{"compound": "orthorhombic AlSbO4", "space_group": "Cmmm", "method": "a calculation of effective masses (r2SCAN on HSE06's structure, without spin-orbit coupling)", "⟨mh*⟩ [m_0]": 1.38, "electron density-of-states effective mass [m_0]": 0.32, "effective electron mass mn* in the direction of lowest mass [m_0]": 0.29, "largest principal value of the conduction-band effective mass tensor [m_0]": 0.42, "interband spacing to the next-higher band at the electron band edge [eV]": 3.65, "m*_DOS,h [m_0]": 1.36}
{"compound": "rhombohedral SmTlSe2", "space_group": "R-3m", "method": "r2SCAN+rVV10, averaged at 300 K", "⟨mh*⟩ [m_0]": 0.29}